Calculated properties

| Formula | Symmetry | Functional | Remark | ΔE_mix vs. Pm Ge3Si5C4 and Pm Sn3Si5C4 [meV atom⁻¹] |
|---|---|---|---|---|
| C4Ge2Si5Sn | Pm | rSCAN | doubtful: it includes the strain energy of another functional's geometry | 11.85 |